Computed values

Formula & Theory & Result \\
\hline
Rh Σ5(210) GB with interstitial B (site 3) and C substituting for Rh at the small-volume site & PET-MAD (a learned potential) & segregation energy per defect 0.19 eV; excess volume 1.14 Å \\
a Σ11(113) grain boundary in Cu with C in hole 1, in a 2-fold cell & r2SCAN (VASP, on a learned potential's structure, mesh ang: 32) & segregation energy per defect -0.862 eV \\